DFT-r2SCAN gives In2Pt3 (No. 194) an elongation of the Wulff shape of 1, a flatness of the minimum-surface-energy crystal shape of 1.16, a percentage of total facet area from the dominant form in the equilibrium morphology of 36 %, a weighted surface energy of the Wulff shape of 1.251 J/m2, a nanoparticle formation energy (size 5 nm) of -0.398 eV atom⁻¹ and an ECS sphericity of 0.95. r²SCAN+rVV10 predicts that CaO6Sc4 (No. 63) has an elongation of the Wulff shape of 1, a flatness of the minimum-surface-energy crystal shape of 1.055, a weighted surface energy of the Wulff shape of 1.36 J/m2 and a nanoparticle formation energy (size 5 nm) of -3.408 eV atom⁻¹.